First-principles data

* hexagonal La2O3 (space group P-3m1), Al on La's site next to Zr on La's site, charge +1, atom: Al with 4 O at 1.77 to 1.81 Å, part of the defect: r2SCAN ΔSCF (remark: such values missed their lab check, which had only other elements) core-level Al 2p binding-energy shift (relative to Al on La's site at charge 0) 0.02 eV, initial-state part of the Al 2p shift (relative to Al on La's site at charge 0) 0.01 eV, final-state (screening) part of the Al 2p shift (relative to Al on La's site at charge 0) 0.01 eV
* rock-salt PbSe (space group Fm-3m), Ru on Pb's site: HSE06 (remark: this method missed its lab check) highest stable charge 1 e, lowest stable charge 0.00 e
* SiO₂ on (001) silicon (model 2), Si dangling bond (backed by three Si, a model of the Pb1 centre) near the interface, 1.1 Å into the Si from interface 2, total charge 0, reaction: Si• + H2 → Si-H + H: r²SCAN (remark: one path at one site in one model; the same calculation in HSE06 missed its lab check) reaction energy from separated reactants to separated products 1.35 eV
* Zn₃MgSe₄ (space group P4̄3m, #215), antimony on the magnesium site, ordered alloy: r2SCAN with HSE06 band edges (remark: a charge may not be stable; an unsure finite-size correction; the host's gap may be too narrow) transition level above valence band (+3/+2) 0.05 eV, transition level below conduction band (+3/+2) 2.59 eV
* clean InP(110) surface, N atom (in C6H18N3Ti; bonded to 2 C and Ti, and to In of the surface) of the adsorbed product of the step Ti(NMe2)4 → Ti(NMe2)3* + NMe2*, at a coverage of 0.68/nm²: HSE06 ΔSCF on r2SCAN+rVV10 geometries (remark: not checked against measurements; the product may have lower forms) core-level N 1s binding-energy shift (relative to N bonded to 2 C and Ti in gaseous Ti(NMe2)4) 0.62 eV
* Be-doped rock-salt ZnO (4 Be replacing Zn in 16 formula units), one quasirandom arrangement, vanishing stress tensor, sp. gr. P1: DD-PBE0 on r2SCAN+rVV10 geometries (remark: not checked against measurements; the rock-salt cell is probably only metastable; the rock-salt cell is far from its ideal form; functionals give different forms of the rock-salt cell) calculated band gap 3.47 eV
* intermediate in the gas-phase protonolysis reaction Nb(OH)₃Cl₂ + H₂O → Nb(OH)₄Cl + HCl, S = 0, reacting bonds present: only the original H-O and the newly formed Nb-O: ωB97X-D3(BJ) H-Cl distance (bond that the reaction forms) 1.91 Å, H-Cl Mayer bond order (bond that the reaction forms) 0.27
* quartz (silicon dioxide) (space group P3₂21, #154), carbon on the silicon site paired with hydrogen at an interstitial site, N↑ − N↓ equivalent to 0 μB at q = +1 and 1 μB at q = 0, higher-lying local minimum at q = +1: HISS (remark: it has rearranged away from the named sites; one charge is never the lowest (negative U)) mass-weighted displacement ΔQ between the charge states (+1/0) 2.90 amu^½ Å, largest displacement of an atom between the charge states (+1/0) 0.63 Å
* Al₃Ni₂ (space group P3̄m1, #164), chromium on the nickel site: PBEsol on r2SCAN geometries (remark: not checked against measurements) solution energy (against bulk Cr and bulk Ni) 2.71 eV
* Cl₂ on a-Al₂O₃ with 7.2 F per nm², molecularly adsorbed at 0.90 per nm²: r2SCAN+rVV10 (remark: one small patch, and a learned potential made the glass; the surface is metastable, as it has a lower form) net Bader charge on the adsorbate 0.01 e, vacuum level shift on adsorption -0.28 eV
* rutile GeO2 (space group P42/mnm), Ni on Ge's site, charge -2, spin 1, about D2h symmetry, nucleus: Ni with 6 O at 1.99 to 2.01 Å, part of the defect and with the most spin: r2SCAN on HSE06 geometries (remark: not checked against measurements) quadrupole coupling eQVzz/h of ⁶¹Ni -0.86 MHz
* formation of PtH(PH₂)Cl₂(CO)₂ from PtCl₂(CO)₂ and PH₃ by gas-phase oxidative addition: ωB97X-D3(BJ) reaction entropy at 298 K and 1 bar -135.7 J/(mol K), zero-point contribution to the reaction enthalpy 5.5 kJ/mol
* VN (space group P-6m2), Mo migration by the interstitial mechanism: r²SCAN Bader charge of Mo (in the lowest state) 1.46 e, magnetic moment of Mo (in the lowest state) 0 μB, relaxation volume (in the lowest state) 22.4 Å³, shortest Mo-N distance (in the lowest state) 2.06 Å, shortest Mo-V distance (in the lowest state) 2.66 Å
* hexagonal gallium(III) nitride, silver on the gallium site, charge +1, spin 3/2, about C3v symmetry, nucleus: Ga with 4 N at 1.94 to 1.95 Å, 6.1 Å from the atom with the most spin, mean of 6 alike: r2SCAN on HSE06 geometries quadrupole coupling eQVzz/h of ⁶⁹Ga 1.50 MHz, net spin on the atom (in its Voronoi cell) 0.000 electrons
* HZO (space group Pc, #7), aluminum on the zirconium site paired with tantalum on the hafnium site, polar orthorhombic phase, Hf and Zr in alternate (001) planes, charge -1, spin 1/2, about C1 symmetry, nucleus: O with 2 Zr at 2.10 to 2.22 Å, 1 Ta at 2.16 Å and 1 Hf at 2.25 Å, 2.16 Å from the atom with the most spin: HSE06 isotropic ¹⁷O hyperfine coupling a 0.35 MHz, axial ¹⁷O hyperfine coupling b (A∥ = a + 2b) -4.60 MHz, quadrupole coupling eQVzz/h of ¹⁷O -1.90 MHz, field-gradient asymmetry η 0.34, net spin on the atom (in its Voronoi cell) 0.041 electrons, net p spin on the atom (in its PAW sphere) 0.011 electrons
* single aluminum vacancy near the interface of fully strained Al₀.₅Ga₀.₅N on (0001)-oriented GaN, 3.5 Å into the Al0.5Ga0.5N from interface 2, the N face, (000-1), of GaN against Al0.5Ga0.5N, at a site bonded to 4 N, Fermi level at the VBM of GaN, against fcc Al: r²SCAN (remark: one site in one model; a broken-symmetry spin state; not checked against measurements) formation energy (charge +1) 9.47 eV